Simulation summary

Compound	Space group	Case	Method	Remark	Result
IrO2(100)(O-terminated)/HfO2(001)/IrO2(100)(O-terminated) supercell in short circuit, with HfO2 in the monoclinic P21/c phase	-	8 cation planes thick, clamped to the polar phase's lattice, twofold axis a along the polar phase's long axis, rutile IrO2 strained to fit the film, abrupt single-domain model	TASK on r2SCAN+rVV10 geometries	not checked against measurements; the electrode is strained by up to 5.1%; an electrode reconstructed	out-of-plane E-field magnitude inside the film 1.7 MV/cm
non-defect Si-O bond near the interface of a-SiO2 covered by a-La2O3	-	2.7 Å into the amorphous SiO2 from interface 1, total charge 0, reaction: Si-O + HCl → Si-Cl + H-O	HSE06 + transition-state theory with a kT/h prefactor	one path at one site in one model; may include a change elsewhere in the stack; not checked against measurements	decadic logarithm of the forward rate constant in 1/s, corrected for zero-point energy, at 125 °C -24.9; decadic logarithm of the forward rate constant in 1/s, corrected for zero-point energy, at 400 °C -9.2; decadic logarithm of the ZPVE-corrected rate constant of the reverse reaction in s⁻¹ at 125 °C -31.3; decadic logarithm of the ZPVE-corrected rate constant of the reverse reaction in s⁻¹ at 400 °C -13.0
reaction Si2Cl6* → 2 SiCl3* on Si-terminated C54-TiSi2(111) precovered with 5.1 I per nm²	-	1.36 nm² surface supercell	harmonic transition-state theory on RPBE//rev-vdW-DF2	the surface itself rearranges; the barrier may be too low, as DFT didn't follow the whole path; may be too fast, as any rise to the separated fragments isn't counted; the reactant is unbound in this method, so this means little	log10(k_f/s⁻¹) at 200 °C -23.4; log10(k_f/s⁻¹) at 300 °C -17.0; log10(k_f/s⁻¹) at 400 °C -12.5
isolated Ta adatom at the B-type step (triangular microfacet) on Re(0001)	-	-	DFT-PBEsol	the same calculation in r2SCAN+rVV10 missed its lab check on metal adatoms	adatom binding energy at the foot of the step, relative to the free atom (negative if bound) -8.918 eV
clean (10-10)-oriented GaN surface	-	Cl atom (bonded to Ga of the surface) of reacted SiHCl3 (split into Cl2HSi (on Ga and N) and Cl (on Ga)), at a coverage of 1.01/nm²	r2SCAN ΔSCF on r2SCAN+rVV10 geometries	not checked against measurements; other products may be lower	Cl 2p3/2 core-electron binding energy shift (ΔCEBE) relative to Cl bound to Si in an isolated SiHCl3 molecule -3.10 eV; initial-state term of ΔE_B(Cl 2p3/2) relative to Cl attached to Si in SiHCl3 gas -1.28 eV; screening contribution to the Cl 2p3/2 binding energy shift with respect to Cl bound to Si in gaseous SiHCl3 -1.82 eV
HCHO adsorbed on Al/Cu-terminated η2-CuAl(001) (axes b < c < a)	-	-	RPBE//rev-vdW-DF2	the same calculation in rev-vdW-DF2 missed its lab check	energy of adsorption (negative = exothermic) -1.59 eV; formation energy w.r.t. CH4(g) + H2O(g) + H2(g) 0.77 eV
amorphous Ga-Zn oxide (Ga:Zn = 1:2)	-	O atom (bonded to 1 Ga and 3 Zn; 2.24 Å from the defect) at interstitial H (charge -1; as a hydroxyl; nearest metals Zn at 2.2 Å, Zn at 2.4 Å, Zn at 2.4 Å, Zn at 2.4 Å and Zn at 2.7 Å)	DFT (r2SCAN)	such values missed their lab check; a learned potential made the glass; metals trap two of the electrons, and in HSE06 such forms are almost never as stable as charge +1; includes a lasting rearrangement of the glass	¹⁷O quadrupolar coupling constant C_Q -2.56 MHz; electric field gradient asymmetry parameter 0.54
Si	-	Cr–Ga complex (Cr_i–Ga_Si), charge +1, spin 2, about Cs symmetry, nucleus: Si with 3 Si at 2.34 to 2.39 Å, 1 Ga at 2.45 Å and 1 Cr at 2.76 Å, 2.76 Å from the atom with the most spin	r2SCAN on HSE06 geometries	-	net unpaired spin inside the atomic Voronoi polyhedron 0.065 electrons
α-quartz SiO2	P3221	Sn–Ga complex (SnSi–GaSi), charge 0, spin 1/2, about C1 symmetry, nucleus: Si with 4 O at 1.60 to 1.62 Å, 3.79 Å from the atom with the most spin	hybrid DFT (HSE06)	-	net unpaired spin inside the atomic Voronoi polyhedron 0.000 electrons; d-orbital spin population in the atom's PAW sphere 0.001 electrons
polar orthorhombic (Pca21) ZrO2 with Y on 3.12% of the cation sites, Gd on 3.12% of the cation sites and compensating vacancies on 1.56% of the O sites	-	stress-free, one quasi-random Zr30YGdO63 cell, uniform polarization reversal with the polar and spacer layers swapping roles	r2SCAN+rVV10	not checked against measurements	activation barrier for ferroelectric switching 33.0 meV per formula unit; end-point energy difference of the switching path (final minus initial) at fixed dopant arrangement 16.2 meV per formula unit; P_s along c (ΔP/2) 47.4 μC cm⁻²
amorphous oxide of In and Zn in the atomic ratio 5:1	-	O atom (bonded to 3 In at 2.09 to 2.25 Å), melt-quench model no. 5, without defects	DFT (r2SCAN)	such values missed their lab check; a learned potential made the glass	¹⁷O quadrupolar coupling constant C_Q 3.65 MHz; electric field gradient asymmetry parameter 0.36
amorphous SiO2 on amorphous InGaZnO4	-	In atom (bonded to 5 O at 1.96 to 2.47 Å; 5.2 Å from the defect's centre; 0.3 Å into the amorphous SiO2 from the interface) at an O vacancy with added N (charge +5; 0.9 Å into the amorphous InGaZnO4 from the interface) in a stack	HSE06 ΔSCF	atoms' shifts narrowly missed their lab check; one small model of the interface; includes a wider rearrangement of the stack; an unsure alignment; atoms move off their sites	ΔE_B(In 3d) relative to the same atom in the defect-free system 1.44 eV
cubic Y2O3	-	Zr substitutional on Y (ZrY), 6-fold O-coordinated Y site, mean distance 2.28 Å, total magnetic moment 1 μB for q = 0 and 0 μB for q = -1, metastable configuration for q = -1	DFT (r2SCAN)	such energies were too low in their lab check	Franck-Condon photoionization energy for electron release from charge -1 0.97 eV
C	Fd-3m	Be on C's site next to interstitial H, charge 0, Cs symmetry, local vibrational mode: the 2nd highest of 3	DFT (r2SCAN)	may depend on the cell's size and k-points	harmonic wavenumber ν̃ 2183 1/cm; harmonic frequency with the defect's H replaced by D 1670 1/cm; ω_harm (one ¹²C → ¹³C, 1.10 Å from defect H) 2176 1/cm
C dangling bond (backed by three Si, a C adatom over a second-layer C) with added Cl near the interface of SiO2 on the polar faces of 4H-SiC	-	in a-SiO2 0.4 Å from interface 1, the Si-face 4H-SiC(0001)/a-SiO2 interface	DFT (r2SCAN)	one site in one model; the site was built around H, so may be tight; a lower structure may be missing; not checked against measurements	binding energy of Cl relative to a free Cl atom (positive if bound), charge state 0 before and after binding 2.87 eV; chlorine binding energy referenced to the isolated atom (Fermi energy at the center of the 4H-SiC bandgap, positive if favorable) 2.17 eV; energy cost of removing the bound Cl as a free atom with E_F at the conduction band edge of 4H-SiC 2.87 eV
regular Ge-O bond near the interface of Al2O3 on Ge(001)	-	0.1 Å into the amorphous Al2O3 from interface 1, the upper (001) face of Ge against Al2O3, total charge 0, reaction: Ge-O + H2 → Ge-H + H-O	HISS	one path at one site in one model; not checked against measurements	activation energy of the forward reaction 0.56 eV; back-reaction barrier, E_b,rev 0.71 eV; energy of the final state relative to the initial state -0.16 eV
β-Si3N4(0001) with 6.0 NH2 and 6.0 NH per nm²	-	reaction N-H* + B(OEt)3 → N-B(OEt)2* + EtOH (first ligand exchange), 1.50 nm² cell	HSE06-D3(BJ)//r2SCAN+rVV10	r2SCAN+rVV10 missed its lab check on barriers	activation energy from the adsorbed state 1.31 eV; transition-state energy relative to the separated reactants 0.53 eV; E_a,rev (from adsorbed products) 0.97 eV; overall E_a (max. rise from any state to a later state, incl. desorption) 1.31 eV
4H-SiC	P63mc	Ti on Si's site next to interstitial C, 4H polytype, charge -1, spin 1/2, on the quasi-cubic site of Si, about Cs symmetry, nucleus: C with 4 Si at 1.83 to 1.90 Å, 2.61 Å from the atom with the most spin, mean of 2 alike	r2SCAN on HSE06 geometries	-	net unpaired spin inside the atomic Voronoi polyhedron 0.024 electrons
Fe_6 cluster on monolayer WS2	-	most stable structure located, not reacted with the substrate	HSE06+D3(BJ)//r2SCAN+rVV10	the same calculation in r2SCAN+rVV10 missed its lab check	−E_form per atom of the adsorbed cluster, relative to isolated adatoms (positive = stable) 1.15 eV; mean adsorption energy per atom relative to free atoms (positive = exothermic) 1.93 eV
wurtzite AlN	P63mc	Si on Al's site next to Ti on Al's site, charge 0, spin 1, about C1 symmetry, nucleus: Al with 4 N at 1.85 to 1.91 Å, 2.95 Å from the atom with the most spin	r2SCAN on HSE06 geometries	the isotropic part lacks core polarization	²⁷Al isotropic hyperfine coupling constant 9.06 MHz; ²⁷Al anisotropic hyperfine constant b (A∥ = a + 2b) 0.37 MHz
CH3OH* → CH2OH* + H* on Cp-precovered Rh(211) (1.7 Cp/nm²)	-	1.78 nm² surface supercell	harmonic transition-state theory on optB88-vdW//rev-vdW-DF2	the same calculation in rev-vdW-DF2 missed its lab check on clean surfaces' barriers; the search may have missed a lower arrangement of the layer; any barrier to entering the layer is left out	log10 γ (reaction probability per gas-phase collision with the surface, no blocking by the layer, 300 °C) -2.1
hexagonal La2O3	-	N–Hf complex (NO–HfLa), charge +1, spin 1/2, on the O site with 6 La at a mean 2.73 Å, about C1 symmetry, nucleus: O with 4 La at 2.36 to 2.48 Å, 4.88 Å from the atom with the most spin	DD-PBE0 on HSE06 geometries	this charge is never the stable one	isotropic part of the ¹⁷O hyperfine tensor -4.68 MHz; uniaxial hyperfine constant b of the oxygen-17 nucleus (A∥ = a + 2b) -2.05 MHz; ¹⁷O quadrupolar coupling constant C_Q -0.69 MHz; net unpaired spin inside the atomic Voronoi polyhedron 0.012 electrons
SiIN(C(CH3)(NCH(CH3)2))(CH(CH3)2)* → SiN(C(CH3)(NCH(CH3)2))(CH(CH3)2)* + I* on the Co/Si-terminated CoSi2(110) surface	-	-	RPBE//rev-vdW-DF2	the barrier may be too low, as DFT didn't follow the whole path	energy barrier for the surface reaction from the adsorbed initial state 0.35 eV
V_O+NH near the interface of amorphous Al2O3 on amorphous SiO2	-	0.6 Å from interface 1 on the amorphous Al2O3 side	DFT (r2SCAN)	one site in one model; this method missed its lab check	N-H bond distance, charge state 0 1.009 angstrom; ω_e of the N-H stretch, charge state 0 3574 1/cm; anharmonic N–H stretch-mode frequency at charge state 0 3423 1/cm; harmonic N–deuterium stretch wavenumber, q = 0 2611 1/cm; N-D stretch frequency including anharmonicity, defect charge 0 2530 1/cm
the reaction IrO(cod)* → Ir(cod)* + O* on Ir(100)	-	cod: 1,5-cyclooctadiene	harmonic transition-state theory on rev-vdW-DF2	this method missed its lab check on barriers	log10(k_f/s⁻¹) at 200 °C 9.2; log10(k_f/s⁻¹) at 300 °C 9.9; log10(k_f/s⁻¹) at 400 °C 10.4; log10 of the site-normalized backward rate constant in s⁻¹ at unit coverages, 300 °C 5.7
amorphous oxide of In and Zn in the atomic ratio 2:1	-	In atom (bonded to 6 O at 2.13 to 2.35 Å) (the lower in coupling of 2 such), melt-quench model no. 3, without defects	HSE06 on r2SCAN geometries	such values missed their lab check, which had only other elements; a learned potential made the glass	¹¹⁵In quadrupolar coupling constant C_Q -190 MHz
amorphous InGaZnO4 with a surface OH density of 6.9 nm⁻²	-	band of the symmetric Si-O stretch of O bonded to Ga and Si (mixed with the Ga-O stretch of O bonded to Ga and Si; one mode per cell) at the reacting site after the step O-H* + O-SiH2(NHtBu)* → (O)2SiH2* + tBuNH2 (earlier: SiH2(NHtBu)2 binds at O-H and loses NHtBu as tBuNH2), 1.2 nm² supercell	DFT-PBEsol	one small patch, and a learned potential made the glass; the product may have lower forms	mean internuclear distance r of the bonds taking part in the stretch 1.639 angstrom
layered hexagonal AlN alloyed with Zn and Si (16.7% and 16.7% of the cation sublattice, respectively), flat layers imposed	-	in-plane cell vectors of the wurtzite phase's (0001) plane scaled by -1% biaxial strain, one special quasi-random Al32Zn8Si8N48 cell	DFT-PBEsol	the same calculation in HSE06 missed its lab check	computed bandgap (counting any defect levels) 2.41 eV
amorphous In-Ga-Zn oxide (In:Ga:Zn = 3:1:1)	-	13 O atoms (those within 4 Å of the defect) at an O vacancy holding one H (charge -1; as H on metal; the missing O was bonded to 3 In and 1 Zn; nearest metals In at 2.0 Å, Zn at 2.2 Å, In at 2.3 Å, In at 2.3 Å and Ga at 3.0 Å)	DFT (r2SCAN)	not checked against measurements; a learned potential made the glass; it may ionize in a larger cell; metals trap two of the electrons, and in HSE06 such forms are almost never as stable as charge +1; includes a lasting rearrangement of the glass; without the cell's charged background, about 0.2 eV higher per unit of positive charge	mean initial-state O 1s core-level shift (CLS) in binding energy vs. the same atoms without the defect 0.04 eV
gas-phase reaction CpMo(CO)2(CH2CHCH2) + Al(CH3)2Cl → CpMo(CO)2Cl + Al(CH2CHCH2)(CH3)2	-	-	ωB97X-D3(BJ)	-	entropy of the singlet transition state for step 1 of 2 relative to the separated reactants at 298 K and 1 bar -181.1 J/(mol K); vibrational zero-point term in H(TS) − H(separated reactants) for elementary step 1 of 2 along the singlet route 0.2 kJ/mol
rhombohedral LaAlO3	-	F–Ca complex (FO–CaLa), most stable configuration of each charge state	hybrid DFT (HSE06)	rough, as the host's stress is far from linear; the supercell may bias an open shell's anisotropy; depends on the cell's size; not checked against measurements	P_min (q = +1, E_F at VBM), lowest principal value of the elastic dipole tensor P_ij (P > 0 for expansion) -14.7 eV; middle eigenvalue of the elastic dipole tensor, charge state +1, E_F at the valence band maximum (positive for lattice expansion) -3.8 eV; P_1 in the +1 charge state for E_F = E_v (elastic dipole principal values ordered P_1 ≥ P_2 ≥ P_3, positive for dilatation of the crystal) 16.3 eV
clean wz-ZnO(10-10) surface	-	surface O atom (bonded to 3 Zn, and to In of the adsorbate; 0.1 Å above the adsorbate-free surface's top heavy atom; one of 2 alike) beside the adsorbed product of the step InMe3 → InMe2* + Me*, at a coverage of 0.75/nm²	r2SCAN ΔSCF on r2SCAN+rVV10 geometries	its lab check passed, but had no case like this; the product may have lower forms	O 1s core-level binding energy (CLBE, from the surface's pre-adsorption vacuum level, aligned to one measured peak) 535.01 eV; O 1s binding energy shift relative to the substrate peak -0.46 eV; O 1s CLS in the initial-state approximation, relative to the substrate peak -0.43 eV; O 1s final-state shift vs. the substrate line -0.03 eV